| crystal | space group | system | method | result |
|---|---|---|---|---|
| In2AsSb | P1 | neutral Sb vacancy (site 1 of 2), 32-atom cell, from the pure elements | PET-OMat-S (machine-learned potential) | formation enthalpy 1.86 eV |
| tetragonal CaRh2GaSi | No. 107 | tin-for-gallium substitution, sublattice concentration 1/5 | HSE06 | density of states within about 0.4 eV of the Fermi energy 0.296 states/eV per atom |
| tetragonal MgZn2WN4 | No. 121 | (100) face, 4.7 Å slab | N12 | E_vac − E_CBM 4.94 eV |
| tetragonal Al2PN | No. 123 | - | PET-OMAD-S (machine-learned potential) | ΔE_mix vs. Fm-3m AlN and Fm-3m AlP 624.4 meV/atom |